First-principles data

- ordered GaP0.8Sb0.2 (space group I-4m2): GFN1-xTB (tight binding) lowest optical phonon at the zone centre (negative if imaginary) 37.39 cm⁻¹
- LaYRu2Ge2Si4 (space group Amm2): SevenNet-l3i5 (machine-learned potential) formation energy -0.7 eV per atom
- PbSn3Te3Se (space group Amm2): PET-OMAD-S (machine-learned potential) formation energy -0.3 eV per atom
- Tl2HSCl (space group P4mm): PBEsol (remark: doubtful: two programs disagree under PBEsol) long-wavelength refractive index (mean over directions) 2.592